Formula & Space group & Case & Functional & Remark & Result \\
\hline
rocksalt ZrN & Fm$\bar{3}$m, #225 & r2SCAN-relaxed structure & HSE06 + Boltzmann transport with a constant mean free path & the same calculation in r2SCAN missed its lab check & ordinary Hall effect (OHE) coefficient at 295 K (weak field, negative for electrons) -1.24 ×10⁻¹⁰ m³/C \\
gas-phase reaction Fe(CO)4(NCMe) → Fe(CO)3(NCMe) + CO & - & NCMe: acetonitrile & ωB97M(2)//PBE0-D3(BJ) & this method missed its lab check; far from the other functionals; a ground state's spin is unsure & bond-breaking enthalpy at 298 K 208.3 kJ mol⁻¹ \\